Simulation summary

Interstitial Co in W2CuTbO8 in P-1 was studied in r2SCAN, against HSE06's band edges (remark: 4f levels left out), where its donor level below the CBM equals 0.47 eV, its acceptor level above the VBM equals 2.28 eV and its ionisation energy of the defect's deepest level with respect to the closer band edge equals 0.48 eV.
Within r2SCAN+rVV10, against HSE06's band edges, interstitial Cd in copper(I) dicyanamide (CuC2N3) in Cmcm is found to have a donor level below the CBM of 1.61 eV and an ionisation energy of the defect's deepest level with respect to the closer band edge of 1.61 eV.
Within r2SCAN, against HSE06's band edges, B incorporated on the O sublattice in cuprous oxide (Cu2O) in Pn-3m is found to have a donor level below the CBM of 1.00 eV, an acceptor level above the VBM of 1.42 eV and an ionisation energy of the defect's deepest level with respect to the closer band edge of 1.00 eV.
Within r2SCAN, against HSE06's band edges, Pt incorporated on the Sc sublattice in Hf3Sc4O12 in P-1 is found to have a donor level below the CBM of 3.58 eV, an acceptor level above the VBM of 3.04 eV and an ionisation energy of the defect's deepest level with respect to the closer band edge of 2.98 eV.